RPBE gives a (012)-oriented surface of Co$_3$FeB$_4$ in Pm a RPBE molecular adsorption energy of H$_2$ of -0.18 eV.